{"formula": "the reactant complex of the gas-phase reaction HfCp2Cl2 + HOSiH2OSiH2OH → Hf(OSiH2OSiH2OH)CpCl2 + CpH", "case": "singlet; path: direct proton transfer from the second OH; second reactant: a molecular model of a pair of neighbouring silanols; surface modeled: silica", "xc": "ωB97X-D3(BJ)", "ΔS(298 K, 1 bar) relative to separated reactants [J/(mol K)]": -191.5, "Σq_Hirshfeld (atoms of reactant 1) [e]": 0.12}
{"formula": "reactant complex of the gas-phase protolysis MoOF4 + HN(CH3)2 → MoO(N(CH3)2)F3 + HF", "case": "spin multiplicity 1", "xc": "ωB97X-D3(BJ)", "ΔS(298 K, 1 bar) relative to separated reactants [J/(mol K)]": -168.1, "Σq_Hirshfeld (atoms of reactant 1) [e]": -0.18}